| Crystal | Space group | System | Method | Result |
|---|---|---|---|---|
| Sc2N | R-3m, #166 | - | DFT-r2SCAN | r2SCAN resistivity of a square wire of width 8 nm at 300 K, including any spin-orbit correction 34.0 μΩ cm; r2SCAN Drude scattering time τ of electrons at 300 K, including any SOC correction 12.2 fs; ρ_ph(77 K) from Ziman's formula (r2SCAN, with any SOC correction) 2.03 μΩ cm; ω_p (r2SCAN + SOC correction, if any) 3.54 eV; (1/ρ)(dρ/dT) of the phonon-limited resistivity at 300 K in r2SCAN with any SOC correction 0.439 % per K; r2SCAN electrical resistivity anisotropy ratio (max/min, including any SOC correction) 3.95 |
| Zr3CuC | Cmcm, #63 | - | DFT-r2SCAN | r2SCAN resistivity of a square wire of width 8 nm at 300 K, including any spin-orbit correction 54.9 μΩ cm; Drude relaxation time at 300 K 13.93 fs; ρ_ph(77 K) from Ziman's formula (r2SCAN, with any SOC correction) 6.27 μΩ cm; Drude plasma frequency calculated with r2SCAN 2.85 eV; (1/ρ)(dρ/dT) of the phonon-limited resistivity at 300 K in r2SCAN with any SOC correction 0.378 % per K; r2SCAN electrical resistivity anisotropy ratio (max/min, including any SOC correction) 1.25 |
| BaMg9Cd2 | I41/amd, #141 | - | DFT-r2SCAN | r2SCAN resistivity of a square wire of width 8 nm at 300 K, including any spin-orbit correction 55.9 μΩ cm; Drude relaxation time at 300 K 19.2 fs; ρ_ph(77 K) from Ziman's formula (r2SCAN, with any SOC correction) 4.56 μΩ cm; Drude plasma frequency calculated with r2SCAN 2.97 eV; (1/ρ)(dρ/dT) of the phonon-limited resistivity at 300 K in r2SCAN with any SOC correction 0.364 % per K; r2SCAN electrical resistivity anisotropy ratio (max/min, including any SOC correction) 1.18 |
| YZr3N4 | Cmmm, #65 | spin-orbit: if heavy | DFT-r2SCAN | r2SCAN resistivity of a square wire of width 8 nm at 300 K, including any spin-orbit correction 26.4 μΩ cm |